compound & system & theory & remark & shortest O(adsorbate)-Sr(surface) bond length [angstrom] & shortest H(adsorbate)-O(surface) bond length [angstrom] & min. d(H···O), H-bond with surface O-H as the donor [angstrom] \\
\hline
MeOH adsorbed on bare tetragonal SrTiO3(001), SrO-ended & coverage 0.83 per nm², reacted: split into CH3O (on Sr) and H (on O), 1 O-H bond opened & r2SCAN+rVV10 & the real surface's reconstruction is left out & 2.52 & 0.98 & 1.64 \\